[HSE06 on r2SCAN geometries] amorphous indium-gallium oxide (1:5 In:Ga), O atom (bonded to 1 In and 2 Ga; 3.54 Å from the defect) at interstitial H (charge +1; as a hydroxyl; nearest metals Ga at 2.4 Å, Ga at 2.6 Å, Ga at 2.9 Å, Ga at 2.9 Å and In at 3.1 Å) (remark: such values missed their lab check; a learned potential made the glass; includes a lasting rearrangement of the glass): ¹⁷O quadrupolar coupling constant C_Q = 2.39 MHz
[LAK on r2SCAN geometries] amorphous gallium-zinc oxide (1:5 Ga:Zn), O atom (bonded to 1 Ga and 2 Zn; 1.76 Å from the defect) at interstitial H (charge +1; as a hydroxyl; nearest metals Zn at 2.4 Å, Ga at 2.5 Å, Zn at 2.6 Å, Zn at 2.6 Å and Zn at 2.8 Å) (remark: such values missed their lab check; a learned potential made the glass; includes a lasting rearrangement of the glass): ¹⁷O quadrupolar coupling constant C_Q = 3.58 MHz